DFT results

| crystal | system | theory | remark | result |
|---|---|---|---|---|
| boron-doped wurtzite AlN (8.33% of cation sites) | (0001) film at 0% biaxial strain, one quasi-random Al44B4N48 cell, single domain | r²SCAN+rVV10 | not checked against measurements | stiffness tensor element c$_{11}$ 424 GPa; stiffness tensor element c$_{12}$ 144 GPa; stiffness tensor element c$_{13}$ 113 GPa; stiffness tensor element c$_{33}$ 396 GPa; stiffness tensor element c$_{44}$ 128 GPa |
| polar o-phase of HfO$_{2}$ (Pca2_1) with Sn substituting 6.25% of the cations and 3.12% of the O sites left vacant without charge compensation | stress-free, one quasi-random Hf30Sn2O62 cell, single domain, axis 1 the long one and 3 along the polarization as counted from fluorite | r²SCAN+rVV10 | not checked against measurements | stiffness tensor element c$_{11}$ 357 GPa; stiffness tensor element c$_{22}$ 365 GPa; stiffness tensor element c$_{33}$ 370 GPa; stiffness tensor element c$_{23}$ 120 GPa; stiffness tensor element c$_{13}$ 101 GPa; stiffness tensor element c$_{12}$ 124 GPa |
| polar orthorhombic (Pca21) ZrO$_{2}$ with Sb on 6.25% of the cation sites and compensating vacancies on 1.56% of the O sites | stress-free, one quasi-random Zr30Sb2O63 cell, single domain, axis 1 the long one and 3 along the polarization as counted from fluorite | DFT (r2SCAN) | not checked against measurements | stiffness tensor element c$_{11}$ 325 GPa; stiffness tensor element c$_{22}$ 348 GPa; stiffness tensor element c$_{33}$ 348 GPa; stiffness tensor element c$_{23}$ 115 GPa; stiffness tensor element c$_{13}$ 97 GPa; stiffness tensor element c$_{12}$ 127 GPa |
| polar orthorhombic (Pca21) Hf$_{0.25}$Zr$_{0.75}$O$_{2}$ with Ba on 6.25% of the cation sites and compensating vacancies on 3.12% of the O sites | stress-free, one quasi-random Zr23Hf7Ba2O62 cell, single domain, axis 1 the long one and 3 along the polarization as counted from fluorite | DFT (LDA) | not checked against measurements | stiffness tensor element c$_{11}$ 364 GPa; stiffness tensor element c$_{22}$ 321 GPa; stiffness tensor element c$_{33}$ 326 GPa; stiffness tensor element c$_{23}$ 106 GPa; stiffness tensor element c$_{13}$ 116 GPa; stiffness tensor element c$_{12}$ 141 GPa |
| indium-doped wurtzite AlN (8.33% of cation sites) | (0001) film at 0% biaxial strain, one quasi-random Al44In4N48 cell, single domain | r²SCAN+rVV10 | not checked against measurements | stiffness tensor element c$_{11}$ 386 GPa; stiffness tensor element c$_{12}$ 138 GPa; stiffness tensor element c$_{13}$ 107 GPa; stiffness tensor element c$_{33}$ 372 GPa; stiffness tensor element c$_{44}$ 113 GPa |
| wurtzite Zn0.67Mg0.33O with Hf on 2.08% of the cation sites and compensating vacancies on 2.08% of the cation sites | stress-free, one quasi-random Zn30Mg16HfO48 cell, single domain | r²SCAN+rVV10 | not checked against measurements | stiffness tensor element c$_{11}$ 198 GPa; stiffness tensor element c$_{12}$ 121 GPa; stiffness tensor element c$_{13}$ 106 GPa; stiffness tensor element c$_{33}$ 134 GPa; stiffness tensor element c$_{44}$ 43 GPa |
| Ca and Ta co-doped wurtzite AlN (16.7% and 8.33% of cation sites, respectively) | stress-free, one quasi-random Al36Ca8Ta4N48 cell, single domain | r²SCAN+rVV10 | not checked against measurements | stiffness tensor element c$_{11}$ 289 GPa; stiffness tensor element c$_{12}$ 126 GPa; stiffness tensor element c$_{13}$ 113 GPa; stiffness tensor element c$_{33}$ 250 GPa; stiffness tensor element c$_{44}$ 83 GPa |
| wurtzite Al$_{0.75}$Sc$_{0.25}$N alloyed with Si at 2.08% of the metal sites and C at 2.08% of the non-metal sites | stress-free, one quasi-random Al35Sc12SiCN47 cell, single domain | DFT (PBEsol) | not checked against measurements | stiffness tensor element c$_{11}$ 313 GPa; stiffness tensor element c$_{12}$ 147 GPa; stiffness tensor element c$_{13}$ 128 GPa; stiffness tensor element c$_{33}$ 221 GPa; stiffness tensor element c$_{44}$ 99 GPa |
| wurtzite GaN with Zn on 16.7% of the cation sites and Si on 16.7% of the cation sites | (0001) film at +2% biaxial strain, one quasi-random Ga32Zn8Si8N48 cell, single domain | DFT (r2SCAN) | not checked against measurements | stiffness tensor element c$_{11}$ 315 GPa; stiffness tensor element c$_{12}$ 100 GPa; stiffness tensor element c$_{13}$ 90 GPa; stiffness tensor element c$_{33}$ 351 GPa; stiffness tensor element c$_{44}$ 98 GPa |
| polar orthorhombic (Pca21) ZrO$_{2}$ with Ga on 6.25% of the cation sites and compensating vacancies on 1.56% of the O sites | (111) film at +1% biaxial strain, one quasi-random Zr30Ga2O63 cell, single domain, axis 1 the long one and 3 along the polarization as counted from fluorite | r²SCAN+rVV10 | not checked against measurements | stiffness tensor element c$_{11}$ 298 GPa; stiffness tensor element c$_{22}$ 368 GPa; stiffness tensor element c$_{33}$ 380 GPa; stiffness tensor element c$_{23}$ 125 GPa; stiffness tensor element c$_{13}$ 91 GPa; stiffness tensor element c$_{12}$ 114 GPa |
| Zn and Si co-doped wurtzite AlN (12.5% and 12.5% of cation sites, respectively) | stress-free, one quasi-random Al36Zn6Si6N48 cell, single domain | r²SCAN+rVV10 | not checked against measurements | stiffness tensor element c$_{11}$ 389 GPa; stiffness tensor element c$_{12}$ 138 GPa; stiffness tensor element c$_{13}$ 107 GPa; stiffness tensor element c$_{33}$ 383 GPa; stiffness tensor element c$_{44}$ 112 GPa |
| polar orthorhombic (Pca21) ZrO2 with Ca on 3.12% of the cation sites, compensating vacancies on 1.56% of the O sites and uncompensated vacancies on 1.56% of the O sites | stress-free, one quasi-random Zr31CaO62 cell, single domain, axis 1 the long one and 3 along the polarization as counted from fluorite | DFT (PBEsol) | not checked against measurements | stiffness tensor element c$_{11}$ 347 GPa; stiffness tensor element c$_{22}$ 354 GPa; stiffness tensor element c$_{33}$ 349 GPa; stiffness tensor element c$_{23}$ 123 GPa; stiffness tensor element c$_{13}$ 115 GPa; stiffness tensor element c$_{12}$ 143 GPa |
| scandium-doped wurtzite AlN (8.33% of cation sites) | (0001) film at +1% biaxial strain, one quasi-random Al44Sc4N48 cell, single domain | DFT (LDA) | not checked against measurements | stiffness tensor element c$_{11}$ 354 GPa; stiffness tensor element c$_{12}$ 137 GPa; stiffness tensor element c$_{13}$ 122 GPa; stiffness tensor element c$_{33}$ 285 GPa; stiffness tensor element c$_{44}$ 115 GPa |
| polar orthorhombic ZrO$_{2}$ (Pca2₁) with N on 3.12% of anion sites, charge-compensated by vacancies on 1.56% of O sites | (001) film at -2% biaxial strain, Zr32O61N2 cell, single domain, axis 1 the long one and 3 along the polarization as counted from fluorite | r²SCAN+rVV10 | not checked against measurements | stiffness tensor element c$_{11}$ 439 GPa; stiffness tensor element c$_{22}$ 393 GPa; stiffness tensor element c$_{33}$ 418 GPa; stiffness tensor element c$_{23}$ 152 GPa; stiffness tensor element c$_{13}$ 138 GPa; stiffness tensor element c$_{12}$ 200 GPa |
| polar orthorhombic (Pca21) Hf$_{0.5}$Zr$_{0.5}$O$_{2}$ with Ta on 3.12% of the cation sites and N on 1.56% of the anion sites | stress-free, one quasi-random Zr16Hf15TaO63N cell, single domain, axis 1 the long one and 3 along the polarization as counted from fluorite | DFT (r2SCAN) | not checked against measurements | stiffness tensor element c$_{11}$ 367 GPa; stiffness tensor element c$_{22}$ 404 GPa; stiffness tensor element c$_{33}$ 399 GPa; stiffness tensor element c$_{23}$ 131 GPa; stiffness tensor element c$_{13}$ 106 GPa; stiffness tensor element c$_{12}$ 139 GPa |
| polar orthorhombic (Pca21) HfO2 with Sr on 3.12% of the cation sites and compensating vacancies on 1.56% of the O sites | (001) film at -1% biaxial strain, one quasi-random Hf31SrO63 cell, single domain, axis 1 the long one and 3 along the polarization as counted from fluorite | DFT (r2SCAN) | not checked against measurements | stiffness tensor element c$_{11}$ 411 GPa; stiffness tensor element c$_{22}$ 395 GPa; stiffness tensor element c$_{33}$ 404 GPa; stiffness tensor element c$_{23}$ 135 GPa; stiffness tensor element c$_{13}$ 124 GPa; stiffness tensor element c$_{12}$ 166 GPa |
| scandium-doped wurtzite AlN (41.7% of cation sites) | (0001) film at 0% biaxial strain, one quasi-random Al28Sc20N48 cell, single domain | r²SCAN+rVV10 | not checked against measurements | stiffness tensor element c$_{11}$ 298 GPa; stiffness tensor element c$_{12}$ 153 GPa; stiffness tensor element c$_{13}$ 139 GPa; stiffness tensor element c$_{33}$ 168 GPa; stiffness tensor element c$_{44}$ 103 GPa |
| polar orthorhombic (Pca21) ZrO$_{2}$ with Gd on 12.5% of the cation sites and F on 6.25% of the anion sites | stress-free, one quasi-random Zr28Gd4O60F4 cell, single domain, axis 1 the long one and 3 along the polarization as counted from fluorite | DFT (LDA) | not checked against measurements | stiffness tensor element c$_{11}$ 373 GPa; stiffness tensor element c$_{22}$ 371 GPa; stiffness tensor element c$_{33}$ 361 GPa; stiffness tensor element c$_{23}$ 136 GPa; stiffness tensor element c$_{13}$ 129 GPa; stiffness tensor element c$_{12}$ 156 GPa |
| Pca2_1 HfO$_{2}$:(La,Ce) with 12.5% La and 6.25% Ce on the cation sublattice and 3.12% charge-compensating V_O on the O sublattice | stress-free, one quasi-random Hf26La4Ce2O62 cell, single domain, axis 1 the long one and 3 along the polarization as counted from fluorite | DFT (LDA) | not checked against measurements; the polar phase is strongly distorted | stiffness tensor element c$_{11}$ 357 GPa; stiffness tensor element c$_{22}$ 389 GPa; stiffness tensor element c$_{33}$ 383 GPa; stiffness tensor element c$_{23}$ 147 GPa; stiffness tensor element c$_{13}$ 131 GPa; stiffness tensor element c$_{12}$ 146 GPa |
| wurtzite Al0.67Sc0.33N with La on 16.7% of the cation sites | (0001) film at -3% biaxial strain, one quasi-random Al24Sc16La8N48 cell, single domain | r²SCAN+rVV10 | not checked against measurements | stiffness tensor element c$_{11}$ 202 GPa; stiffness tensor element c$_{12}$ 130 GPa; stiffness tensor element c$_{13}$ 115 GPa; stiffness tensor element c$_{33}$ 230 GPa; stiffness tensor element c$_{44}$ 47 GPa |
| polar orthorhombic (Pca21) ZrO$_{2}$ with Er on 6.25% of the cation sites and compensating vacancies on 1.56% of the O sites | (111) film at -2% biaxial strain, one quasi-random Zr30Er2O63 cell, single domain, axis 1 the long one and 3 along the polarization as counted from fluorite | DFT (r2SCAN) | not checked against measurements | stiffness tensor element c$_{11}$ 383 GPa; stiffness tensor element c$_{22}$ 388 GPa; stiffness tensor element c$_{33}$ 384 GPa; stiffness tensor element c$_{23}$ 135 GPa; stiffness tensor element c$_{13}$ 130 GPa; stiffness tensor element c$_{12}$ 165 GPa |
| Mg and W co-doped wurtzite AlN (12.5% and 4.17% of cation sites, respectively) | stress-free, one quasi-random Al40Mg6W2N48 cell, single domain | DFT (r2SCAN) | not checked against measurements | stiffness tensor element c$_{11}$ 354 GPa; stiffness tensor element c$_{12}$ 131 GPa; stiffness tensor element c$_{13}$ 107 GPa; stiffness tensor element c$_{33}$ 294 GPa; stiffness tensor element c$_{44}$ 109 GPa |
| Li and Ti co-doped wurtzite AlN (4.17% and 8.33% of cation sites, respectively) | stress-free, one quasi-random Al42Ti4Li2N48 cell, single domain | r²SCAN+rVV10 | not checked against measurements | stiffness tensor element c$_{11}$ 367 GPa; stiffness tensor element c$_{12}$ 136 GPa; stiffness tensor element c$_{13}$ 114 GPa; stiffness tensor element c$_{33}$ 325 GPa; stiffness tensor element c$_{44}$ 112 GPa |
| GaN (wurtzite), O content 12.5% of anion sites, compensating cation vacancies 4.17% of cation sites | stress-free, Ga46N42O6 cell, single domain | r²SCAN+rVV10 | not checked against measurements | stiffness tensor element c$_{11}$ 326 GPa; stiffness tensor element c$_{12}$ 125 GPa; stiffness tensor element c$_{13}$ 91 GPa; stiffness tensor element c$_{33}$ 364 GPa; stiffness tensor element c$_{44}$ 87 GPa |